Simulation summary

Q: What does r2SCAN meta-GGA give for the oxygen-vacancy–nitrogen complex near the interface of Al2O3-capped cation-terminated In0.5Ga0.5As(001) (interface 1 (cation-terminated upper (001) face of In0.5Ga0.5As under Al2O3), 0.1 Å into In0.5Ga0.5As) (remark: one site in one model; a metastable level in HSE06; includes a wider rearrangement of the stack; the same calculation in HSE06 missed its lab check)?
A: The 0/-1 CTL relative to the In0.5Ga0.5As VBM is 0.11 eV.